First-principles data

- BaAuSe2 (space group P4mm): r2SCAN+rVV10 mean Bader charge (Ba) 1.47 e, mean Bader charge (Au) 0.04 e, mean Bader charge (Se) -0.75 e
- Sr2Zn3In4Ga (space group P-4m2): DFT-r2SCAN states at the Fermi level per eV per atom of its element (Sr 4d) 0.34, states at the Fermi level per eV per atom of its element (Zn 3d) 0.009, states at the Fermi level per eV per atom of its element (In 5s) 0.041, states at the Fermi level per eV per atom of its element (In 5p) 0.41, states at the Fermi level per eV per atom of its element (Ga 4s) 0.056, states at the Fermi level per eV per atom of its element (Ga 4p) 0.22